tetragonal ZrTi₂W (P4/mmm, No. 123) by r²SCAN -> ωp 4.93 eV, vF,rms 3.23 ×10⁵ m/s, ρ·λ 6.92 ×10⁻¹⁶ Ω m², lowest Drude plasma frequency 3.97 eV, highest plasma frequency ωp in any direction 5.34 eV, resistivity–mean free path product along the best axis 5.84 ×10⁻¹⁶ Ω m²
hexagonal SrScGa₄ (P6/mmm, No. 191) by r²SCAN -> calculated band gap 0.00 eV
Ti3Ni12Sb (P4/mmm) by r²SCAN -> atomic volume 11.7 Å^3/atom
orthorhombic LuSc₂Pd₄Si₄ (Immm, No. 71) by r²SCAN -> absorption cross section per particle volume (C_abs/V) for a small sphere immersed in water, 400 to 700 nm 13 μm²/μm³, absorption cross section per particle volume (C_abs/V) for a small sphere immersed in water, 700 to 1350 nm 4.9 μm²/μm³
Mg5Zn4 (C2/m) by r²SCAN -> ε2^inter(3 eV) 6.1, ε2^inter(5 eV) 1.4
tetragonal Sc₂PdGa₂ (P4/mbm, No. 127) by r²SCAN -> absolute value of the nuclear quadrupole coupling constant of palladium 116 MHz, highest Pd NQR frequency 34.9 MHz, gallium electric field gradient (Vzz) -3.47 ×10²¹ V/m², EFG asymmetry parameter η at the Ga site 0.34, absolute value of the nuclear quadrupole coupling constant of gallium 14.3 MHz, highest Ga NQR frequency 7.31 MHz
rhombohedral Ba₃Ta₂S₈ (R3̄m, No. 166) by r2SCAN+rVV10 -> conduction-band effective mass 1.20 mₑ
orthorhombic RbGdHgSe₃ (Cmcm, No. 63) by r2SCAN+rVV10 shifted to the HSE06 gap -> calculated absorption onset relative to the band gap 0.10 eV, direct absorption edge (α = 10 μm⁻¹) 3.19 eV, linear absorption coefficient (direct transitions, 589 nm) 0.00 per μm, limiting efficiency of a 0.5-micrometre-thick solar cell based on the direct absorption spectrum 15.4 %
rhombohedral Sc₂ZrZn₉ (R3̄m, No. 166) by r²SCAN -> stiffness matrix element C11 162 GPa, stiffness matrix element C12 71.1 GPa, stiffness matrix element C13 64.0 GPa, stiffness matrix element C33 187 GPa, stiffness matrix element C44 64.9 GPa, stiffness matrix element C14 3.0 GPa
RhGeSb (P21/c) by r²SCAN -> ε2^inter(0.5 eV) 75, ε2^inter(0.75 eV) 41, ε2^inter(1 eV) 31, ε2^inter(1.25 eV) 20, ε2^inter(1.5 eV) 13, ε2^inter(2 eV) 14
NaVS2 (R3m) by r²SCAN -> stiffness matrix element C11 119 GPa, stiffness matrix element C12 36.5 GPa, stiffness matrix element C13 29.9 GPa, stiffness matrix element C33 120 GPa, stiffness matrix element C44 22.8 GPa, stiffness matrix element C14 -3.2 GPa
orthorhombic Cu₅Ge₂ (Cmcm, No. 63) by r²SCAN -> formation enthalpy 0.07 eV/atom